DFT results

[rev-vdW-DF2] H2O adsorbed on the Mo(321) surface precovered with 6.3 × 10^14 I atoms/cm², cell cross-section 1.11 nm^2: shortest bond from adsorbate O to surface Mo = 2.26 Å, longest O-H bond length within the adsorbate = 0.99 Å